First-principles data

Crystal  Space group  Case  Method  Remark  Result
CoCuSnBi  P3m1  neutral Bi vacancy, 36-atom cell  r²SCAN  -  density of states within about 0.4 eV of the Fermi level 0.632 states/eV per atom
Cu3AsS4  P-43m  Ta substitutional on As, substituted fraction x = 1/4  SevenNet-l3i5 (machine-learned potential)  -  substitution energy -2.66 eV
TiNb2C3  C2/m  neutral missing C atom (site 1 of 2), 36-atom cell, μ_i = μ_i(pure element)  r2SCAN+SOC  doubtful: it includes the strain energy of another functional's geometry  formation energy 0.35 eV
Sn2PdLa  Cmcm  -  GGA-PBEsol  -  formation energy -0.83 eV per atom